First-principles data

According to GFN1-xTB (tight binding), In4PAs3 [R3m, #160] has a G_Hill of 15.59 GPa, a VRH-averaged elastic modulus E of 42.80 GPa, a stiffness matrix element C11 of 80.67 GPa, a stiffness matrix element C12 of 46.13 GPa, a stiffness matrix element C13 of 40.77 GPa and a stiffness matrix element C33 of 87.37 GPa. According to GFN1-xTB (tight binding), CuPt-ordered Ga2PAs (at the lattice parameters of Al2PAs) has a G_Hill of 37.92 GPa, a VRH-averaged elastic modulus E of 100.0 GPa, a stiffness matrix element C11 of 151.0 GPa, a stiffness matrix element C12 of 67.27 GPa, a stiffness matrix element C13 of 58.59 GPa and a stiffness matrix element C33 of 158.0 GPa. At the PBE level, InB3P4 [P-43m, #215] (remark: doubtful) shows a G_Hill of 75.41 GPa, a VRH-averaged elastic modulus E of 186.2 GPa, a stiffness matrix element C11 of 203.3 GPa, a stiffness matrix element C12 of 73.90 GPa, a stiffness matrix element C44 of 83.52 GPa and a ν (Hill average) of 0.235. According to SevenNet-0 (machine-learned potential), RhSb3 [Im-3] has a G_Hill of 20.81 GPa, a VRH-averaged elastic modulus E of 57.85 GPa, a stiffness matrix element C11 of 127.5 GPa, a stiffness matrix element C12 of 67.74 GPa, a stiffness matrix element C44 of 16.29 GPa and a ν (Hill average) of 0.390. According to MEAM (force field), PtAl [R-3m, #166] has a G_Hill of 46.58 GPa, a VRH-averaged elastic modulus E of 130.2 GPa, an E − E(P213) of 32.01 meV atom⁻¹, a ν (Hill average) of 0.398, an aggregate compressional wave velocity V_P of 4.691 km/s and a transverse elastic wave velocity in the polycrystal of 1.930 km/s. When GaN (P63mc) is measured, the shear modulus is 118 GPa, the Young's modulus is 294 GPa, the C11 is 373 GPa (wurtzite, single crystal, GaN substrate), the C12 is 145 GPa (wurtzite, single crystal, bulk) and the C13 is 108 GPa (wurtzite). At the r²SCAN+D3(BJ) level, gallium nitride (GaN) shows a G_Hill of 115.3 GPa, a VRH-averaged elastic modulus E of 290.4 GPa, a stiffness matrix element C11 of 373.2 GPa, a stiffness matrix element C12 of 136.9 GPa and a stiffness matrix element C13 of 102.5 GPa. According to SevenNet-0 (machine-learned potential), Sc2AgGeN4 [P-6m2, #187] has a G_Hill of 36.47 GPa, a VRH-averaged elastic modulus E of 101.4 GPa, a stiffness matrix element C11 of 204.0 GPa, a stiffness matrix element C12 of 162.4 GPa, a stiffness matrix element C13 of 110.9 GPa and a stiffness matrix element C33 of 206.3 GPa. According to EAM (force field), Fe2Pt3PdNi2 [Pmm2, #25] has a G_Hill of 57.10 GPa, a VRH-averaged elastic modulus E of 156.8 GPa, a ν (Hill average) of 0.373, an aggregate compressional wave velocity V_P of 4.347 km/s, a transverse elastic wave velocity in the polycrystal of 1.955 km/s and a θ_D^el of 280.7 K. At the SevenNet-0 (machine-learned potential) level, BaSrRu2O6 [Imm2, #44] shows a G_Hill of 32.84 GPa, a VRH-averaged elastic modulus E of 91.53 GPa, a ν (Hill average) of 0.394, an aggregate compressional wave velocity V_P of 5.300 km/s, a transverse elastic wave velocity in the polycrystal of 2.221 km/s and a θ_D^el of 317.7 K. At the PET-OMAD-S (machine-learned potential) level, InGa4AlN6 [P3m1, #156] shows a G_Hill of 88.94 GPa, a VRH-averaged elastic modulus E of 227.3 GPa, a stiffness matrix element C11 of 296.7 GPa, a stiffness matrix element C12 of 116.3 GPa, a stiffness matrix element C13 of 89.80 GPa and a stiffness matrix element C33 of 349.3 GPa. According to MACE-MPA-0 (machine-learned potential), Mn3Co3Al2N2 [Pmmm] has a G_Hill of 103.8 GPa and a VRH-averaged elastic modulus E of 262.3 GPa. Experimentally, Si (Fd-3m) has a shear modulus of 66.7 GPa (298 K, Voigt-Reuss-Hill average), a Young's modulus of 162 GPa, a C11 of 165 GPa (diamond, single crystal), a C12 of 63.93 GPa (diamond, 293 K) and a C44 of 79.6 GPa (single crystal, 298 K, adiabatic). At the PBE level, diamond cubic Si [Fd-3m] shows a G_Hill of 62.12 GPa, a VRH-averaged elastic modulus E of 151.1 GPa, a stiffness matrix element C11 of 152.6 GPa, a stiffness matrix element C12 of 56.69 GPa and a stiffness matrix element C44 of 73.89 GPa. According to MACE-MPA-0 (machine-learned potential), TiInN2 [C2/m] has a G_Hill of 74.95 GPa and a VRH-averaged elastic modulus E of 198.3 GPa. In the lab, CdS (P63mc) shows a shear modulus of 15 GPa, a Young's modulus of 45 GPa and a transverse speed of sound of 1.79 km/s. In the lab, CdS (hexagonal, P63mc) shows a Debye temperature of 215 K. At the PBEsol+D3(BJ) level, zinc-blende CdS [F-43m] shows a G_Hill of 15.11 GPa, a VRH-averaged elastic modulus E of 42.35 GPa, a stiffness matrix element C44 of 24.66 GPa, a transverse elastic wave velocity in the polycrystal of 1.730 km/s and a θ_D^el of 202.9 K. At the PET-OMat-S (machine-learned potential) level, Bi2TiAlO6 [R3] shows a G_Hill of 42.93 GPa, a VRH-averaged elastic modulus E of 113.9 GPa, a stiffness matrix element C11 of 211.1 GPa, a stiffness matrix element C12 of 119.9 GPa, a stiffness matrix element C13 of 65.32 GPa and a stiffness matrix element C33 of 124.3 GPa. According to MACE-MPA-0 (machine-learned potential), TiCo6Ge3Si3 [P3m1] has a G_Hill of 93.12 GPa, a VRH-averaged elastic modulus E of 240.4 GPa, a stiffness matrix element C11 of 293.0 GPa, a stiffness matrix element C12 of 116.1 GPa, a stiffness matrix element C13 of 122.3 GPa and a stiffness matrix element C33 of 450.0 GPa.